rev-vdW-DF2 predicts that the dissociation of adsorbed HF into adsorbed F and H on Al/Ru-terminated RuAl(110) has a transition-state F–H bond length for the bond being broken of 1.11 angstrom, a magnitude of the TS imaginary frequency with the slab atoms held fixed of 411 1/cm, a net Bader charge on the adsorbate in the activated complex of -0.38 e and a zero-point vibrational energy correction to the forward reaction barrier of -0.11 eV.